1. slab of Ge(111) whose top-layer atoms are each capped with one F, etch step (*Ge)2GeF2 + HF(g) → (*Ge)GeF3 + *GeH (HF breaking the Ge-Ge back bond; once the site has reacted with 1 F2), supercell cross-section 1.25 nm²: r2SCAN+rVV10 (remark: an adsorbed atom starts beneath the surface; other bonds change too) Ge-F distance at the transition state (a bond that the reaction forms) 2.17 Å, Ge-H distance at the transition state (a bond that the reaction forms) 2.33 Å, scissile F–H bond length in the transition structure 0.95 angstrom, scissile Ge–Ge bond length in the transition-state geometry 4.07 angstrom
2. hydrogen transfer from adsorbed SiHCl to the Si-terminated HfSi(210) surface (b < c < a setting) to form adsorbed SiCl: rev-vdW-DF2 (remark: not checked against measurements) ΔE of reaction with adsorbates at infinite separation 0.19 eV
3. CH₄ on Al-terminated θ-CuAl₂(001): optB88-vdW//rev-vdW-DF2 (remark: the same calculation in rev-vdW-DF2 missed its lab check on binding energies) Gibbs adsorption energy within the harmonic approximation at 200 °C and 10 Pa 0.63 eV, Gibbs adsorption energy within the harmonic approximation at 300 °C and 10 Pa 0.78 eV, Gibbs adsorption energy within the harmonic approximation at 400 °C and 10 Pa 0.92 eV
4. amorphous InGaZnO4, In atom (bonded to 4 O and 1 H; to 5 O without the defect; 2.41 Å from the defect) at an O vacancy holding one H (charge +1; as H on metal; the missing O was bonded to 1 In, 1 Ga and 1 Zn; nearest metals Ga at 1.8 Å, Zn at 2.1 Å, In at 2.4 Å, Zn at 3.0 Å and Ga at 3.5 Å): DFT (r2SCAN) (remark: such values missed their lab check, which had only other elements; a learned potential made the glass; includes a lasting rearrangement of the glass) ¹¹⁵In C_Q -342 MHz, EFG tensor asymmetry 0.57